1. a-InGaZnO (In:Ga:Zn = 2:3:1), Ga atom (bonded to 5 O; 2.96 Å from the defect) at interstitial H (charge -1; as a hydroxyl; nearest metals Ga at 2.5 Å, In at 2.5 Å, Ga at 2.6 Å, Ga at 3.0 Å and Ga at 3.0 Å): r²SCAN (remark: not checked against measurements; a learned potential made the glass; it may ionize in a larger cell; metals trap two of the electrons, and in HSE06 such forms are almost never as stable as charge +1; without the cell's charged background, about 0.2 eV higher per unit of positive charge; with the core hole its sign may differ) initial-state Ga 1s core-level binding energy shift relative to the Ga average in the defect-free film -0.04 eV, initial-state contribution to the Ga 1s binding energy shift, referenced to the same atom with no defect present -0.06 eV